{"formula": "C (carbon)", "sg": "Fd-3m, no. 227", "case": "C-site V at the (111) ISF, charge state +1, relative to its bulk site", "xc": "HSE06 on r2SCAN geometries (VASP)", "remark": "not checked against measurements; a lower structure may be missing", "E_seg (hexagonal stacking, 0.3 Å from the fault midplane) [eV]": -0.465, "E_seg (hexagonal stacking, 1.8 Å from the fault midplane) [eV]": 0.182}
{"formula": "Cu (copper)", "sg": "Fm-3m, no. 225", "case": "solute element Bi at the (111)-oriented free surface, unreconstructed Cu(557), A steps ({100} microfacets), 12.4 Å wide terraces, 1 Bi atom per 7.6 Å of step edge, with respect to Bi replacing a first-layer Cu atom in the middle of the terrace", "xc": "DFT (PBEsol)", "remark": "not checked against measurements", "relative energy of the solute on a step-edge Cu lattice site [eV]": -0.47, "substitutional site energy at a surface-layer Cu position at the step bottom [eV]": 0.52, "relative energy of the step-bound adatom configuration (additional Cu atom taken at the bulk energy per atom) [eV]": -0.35, "energy of the terrace adatom site, with the extra Cu atom at its bulk chemical potential [eV]": 0.41}
{"formula": "AlP (aluminum phosphide)", "sg": "F-43m, no. 216", "case": "interstitial lithium at an intrinsic stacking fault on the (111) plane, net charge +1, measured from its minimum-energy bulk position on whichever side of the polar fault is lower in energy", "xc": "r2SCAN (VASP)", "remark": "not checked against measurements; uncertain by about 0.005 eV from the potential step across the fault", "site energy at 10.7 Å from the fault center toward the cation face, next to 4 Al and 6 P [eV]": 0.421, "relative defect energy ΔE at a site neighbouring 4 P, 10.7 Å from the fault mid-plane on the anion-face side [eV]": 0.069, "defect site energy at a distance of 11.5 Å from the central plane of the fault in the anion-face direction (coordination: 4 Al, 6 P) [eV]": 0.491}